Calculations on Sc3Ag2Zn7 (R-3m) with r2SCAN meta-GGA yield a resistivity × MFP, worst axis of 13.7 ×10⁻¹⁶ Ω m².